Computed values

Calculations on a neutral W vacancy in TaWS2Se2 [R3m] (supercell size: 24 atoms, reference: pure elements) with MACE-MPA-0 (machine-learned potential) (remark: doubtful: it includes the strain energy of another functional's geometry) yield an E_form of 3.34 eV.